Formula & Case & Method & Remark & Shortest bond length Ag-Ag [Å] & Longest bond length Ag-Ag [Å] & Bond length Ag-N (to the adsorbate) [Å] \\
\hline
bare Ag(111) & surface Ag atom (bonded to 9 Ag, and to N of the adsorbate; level with the adsorbate-free surface's top heavy atom; one of 2 alike) beside the adsorbed product of the step N2H4 → NHNH2* + H* (N2H4 dissociates at a bond to H), coverage 0.87 per nm² & r²SCAN+rVV10 & the product may have lower forms & 2.81 & 3.09 & 2.33 \\